DFT results

An N atom (in C6H19N3OTa; bonded to 2 C and Ta; accepting an H bond from O; one of 2 alike) of the adsorbed product of the step O-Ta(NMe2)4* + H2O → O-Ta(NMe2)3(OH)* + HNMe2 (earlier: Ta(NMe2)5 binds at O-H and loses NMe2 as HNMe2) on hydroxylated monoclinic HfO2(-111), with 2.3 terminal OH and 2.3 bridging OH per nm² (coverage 0.76 per nm²) was studied in HSE06 ΔSCF on r²SCAN+rVV10 geometries (remark: not checked against measurements; the product may have lower forms), where its core-level N 1s binding-energy shift (relative to N bonded to 2 C and Ta in gaseous Ta(NMe2)5, a mean over 5 such atoms) equals 0.22 eV.